Calculated properties

Formula & Symmetry & Method & Result \\
\hline
Ag$_{7}$Ga & Fmmm & GFN1-xTB (tight binding) & shear modulus (Hill average) 19.52 GPa; Young's modulus (Hill average) 54.94 GPa; Poisson's ratio (Hill average) 0.407; longitudinal speed of sound in a polycrystal 3.679 km/s; transverse speed of sound in a polycrystal 1.455 km/s; elastic Debye temperature 185.4 K \\
AlBGa$_{2}$N$_{4}$ & Pm & DFT-r2SCAN & volume 9.7 Å³ per atom \\